Within PBE+D3(BJ), trigonal ordered InSe0.75S0.25 in P3m1, #156 (+1% (0001) biaxial strain) is found to have a calculated lowest direct bandgap of 0.278 eV.

Within HSE06@PBE, rhombohedral K4CdP2 in R-3m, #166 (uniaxially strained by +1.6% along [11-20]) is found to have a calculated lowest direct bandgap of 1.521 eV.